Calculated properties

We ran MACE-MPA-0+D3(BJ) (machine-learned potential) on LaAlNb₂O₈ in C2 (remark: without LO-TO splitting) and found that its highest optical phonon frequency at Γ is 787 1/cm.
We ran SevenNet-0 (machine-learned potential) on B2 ScCd in Pm-3m and found that its isotropic shear modulus μ (Hill approximation) is 12.81 GPa, its VRH Young's modulus is 36.00 GPa, its C11 is 70.86 GPa, its C12 is 59.99 GPa, its C44 is 22.45 GPa and its ν_H is 0.406.